Task: estimate the harmonic transition-state theory on r2SCAN+rVV10//rev-vdW-DF2 result for the reaction Ru(tmm)(CO)3* → Ru(tmm)(CO)2* + CO* on Ru(0001) (tmm: trimethylenemethane) (remark: the same calculation in rev-vdW-DF2 missed its lab check on barriers; the saddle is mainly another motion than the bond's breaking).
Answer: log10 of the forward rate constant in s⁻¹ (200 °C) 8.8, log10 of the forward rate constant in s⁻¹ (300 °C) 9.4, log10 of the forward rate constant in s⁻¹ (400 °C) 9.9, log10 of the backward rate constant in s⁻¹ (300 °C, per site at unit coverages) 2.0 and log10 of the reaction probability per collision from the gas (300 °C) 0.0

Q: What does harmonic transition-state theory on RPBE//rev-vdW-DF2 give for the surface reaction CHCHCCC_ads → CHCHC_ads + C2_ads at the Ni/Si-terminated (111) surface of NiSi (remark: the surface itself rearranges)?
A: The log10 of the forward rate constant in s⁻¹ (200 °C) is -4.5, the log10 of the forward rate constant in s⁻¹ (300 °C) is -1.3, the log10 of the forward rate constant in s⁻¹ (400 °C) is 0.9 and the log10 of the backward rate constant in s⁻¹ (300 °C, per site at unit coverages) is -1.7.